With HISS, we obtain for Ga_Si near the Si₃N₄/GaN polar-face interfaces (5.0 Å into the amorphous Si3N4 from interface 2, the N face, (000-1), of GaN against Si3N4, at a site bonded to 4 N) (remark: one site in one model; shallow levels aren't counted) a thermodynamically stable charge state for EF at the GaN valence band maximum of 1 e and a stable charge q at the GaN conduction-band edge Fermi level position of -1 e.